{"formula": "amorphous HfO2 with 6.7 OH per nm²", "case": "reaction O-[C4H12NSi]* + MoO2Cl2 → O-MoOCl2(O[C4H12NSi])* at a full inhibitor layer of bis(dimethylamino)dimethylsilane (bound by SiMe2(NMe2)2 + H* → SiC4H12N* + C2H7N; 1.7 per nm²), 1.19 nm² cell, gas at 10 Pa", "xc": "transition-state theory on HSE06-D3(BJ)//r²SCAN+rVV10", "remark": "not checked against measurements; an unconfirmed saddle; one patch of a glass that a learned potential made; with estimated vibrations", "log10 of the rate constant from the adsorbed state in s⁻¹ at 400 °C": -6.0}
{"formula": "dried a-SiO2 with strained, exposed Si sites and 1.4 free OH/nm²", "case": "reaction O-H* + Hf(MeCp)2Me(OMe) → O-Hf(MeCp)2(OMe)* + CH4 (Hf(MeCp)2Me(OMe) = methoxo(methyl)bis(methylcyclopentadienyl)hafnium), cell footprint 1.45 nm², gas pressure set to 10 Pa", "xc": "transition-state theory on HSE06-D3(BJ)//r²SCAN+rVV10", "remark": "r2SCAN+rVV10 missed its lab check on sticking probabilities; one patch of a glass that a learned potential made; the slab has a lower form; with estimated vibrations", "log10 of the rate constant from the adsorbed state in s⁻¹ at 250 °C": -4.1}